| Formula | Symmetry | Method | Average volume per atom [Å³/atom] |
|---|---|---|---|
| YNiGe3 | #65 | r²SCAN | 18 |